Task: estimate the r²SCAN result for Hf3 Ir2 Mn1 (Cmmm).
Answer: ΔHf -0.73 eV/atom

Q: What does r²SCAN give for F5 Li1 Yb2 (I41/a)?
A: The ΔHf is -3.65 eV/atom.

Task: estimate the r2SCAN+rVV10 result for Pb4 Sr3 Te7 (R3).
Answer: ΔHf -1.14 eV/atom

Task: estimate the r2SCAN+rVV10 result for CsRbBe2O3 (C2/m).
Answer: ΔHf -2.29 eV/atom

Q: What does r2SCAN+rVV10 give for Bi1 K1 O6 Ti2 (I4mm)?
A: The ΔHf is -2.72 eV/atom.

Task: estimate the r²SCAN result for Li1 Nb3 O6 (Immm).
Answer: ΔHf -2.70 eV/atom

Q: What does r²SCAN give for B2 Ce3 Ni13 (P6/mmm)?
A: The ΔHf is -0.38 eV/atom.

Q: What does HSE06 give for Sr2LuNbO6 (P21/c)?
A: The ΔHf is -3.21 eV/atom.

Task: estimate the r²SCAN result for Ni3Te2S2 (R-3m).
Answer: ΔHf -0.18 eV/atom

Q: What does r²SCAN give for LiScSiO4 (C2/m)?
A: The ΔHf is -3.04 eV/atom.

Q: What does PBE give for Sc3 Zr1 (P63/mmc)?
A: The ΔHf is 0.01 eV/atom.

Task: estimate the r2SCAN+U+rVV10 result for Cl4 Mo1 N2 (I4/m).
Answer: ΔHf -0.63 eV/atom

Task: estimate the PBE result for La3 Rh2 Te2 (R-3m).
Answer: ΔHf -1.20 eV/atom

Q: What does r²SCAN give for Cu1 H1 Mn1 Ni6 (F-43m)?
A: The ΔHf is -0.05 eV/atom.

Q: What does r2SCAN+U+rVV10 give for Ni1 O3 Th1 (Pm-3m)?
A: The ΔHf is -2.65 eV/atom.

Task: estimate the r²SCAN result for Be9 Ga2 Nb2 Ni6 (R-3m).
Answer: ΔHf -0.26 eV/atom

Task: estimate the PBEsol result for BaCo2Si2 (I4/mmm).
Answer: ΔHf -0.52 eV/atom

Task: estimate the r2SCAN+D4 result for H8 I1 N4 P1 (P4/nbm).
Answer: ΔHf -0.46 eV/atom

Task: estimate the PBE result for B2 MgAu.
Answer: ΔHf -0.61 eV/atom

Task: estimate the r2SCAN+rVV10 result for RbBiF6 (rubidium hexafluorobismuthate) (R-3).
Answer: ΔHf -2.44 eV/atom

Q: What does r2SCAN+rVV10 give for Tl7O2F3 (Cm)?
A: The ΔHf is -1.22 eV/atom.

Q: What does r²SCAN give for Ba1 Pt4 Se6 (C2/m)?
A: The ΔHf is -0.77 eV/atom.

In the lab, MnB2 (P6/mmm) shows a formation enthalpy of -94.14 kJ/mol, or -0.3252 eV/atom (298 K).
Task: estimate the r²SCAN result for MnB2 (manganese diboride) (R-3m).
Answer: ΔHf -0.26 eV/atom

Task: estimate the HSE06 result for Ac1 Cl2 H1 (P63/mmc).
Answer: ΔHf -2.03 eV/atom

Q: What does PBE give for B2 H2 Mg1 (P-3m1)?
A: The ΔHf is 0.06 eV/atom.

Q: What does r²SCAN give for K2SiH6 (P-3m1)?
A: The ΔHf is -0.23 eV/atom.

When InBr (Cmcm) is measured, the formation enthalpy is -175.3 kJ/mol (298.15 K).
Task: estimate the r2SCAN+U result for InBr (indium(I) bromide) (Cmcm).
Answer: ΔHf -0.77 eV/atom

Task: estimate the r²SCAN result for Na1 O5 P1 Tc1 (Pnma).
Answer: ΔHf -2.10 eV/atom

Task: estimate the r²SCAN result for Cs5Rb2Ni2F11 (I4/mmm).
Answer: ΔHf -2.74 eV/atom

Q: What does r2SCAN+rVV10 give for As2 K2 Pt1 (Cmcm)?
A: The ΔHf is -0.42 eV/atom.

Task: estimate the r2SCAN+U result for Fe1 Lu3 Na4 O8 (C2/m).
Answer: ΔHf -2.78 eV/atom

Task: estimate the r2SCAN+rVV10 result for Mn1 Ni1 O3 (Cmcm).
Answer: ΔHf -1.58 eV/atom